compound, system, theory, remark, shortest bond from adsorbate O to surface Ru [Å], O-O bond length within the adsorbate [Å]
O2(ads) on CH2CHCH2-precovered Ru(0001) with a CH2CHCH2 areal density of 2.9 × 10^14 cm⁻², surface cell area 1.02 nm², rev-vdW-DF2, an adsorbed state may be short-lived, 1.98, 1.45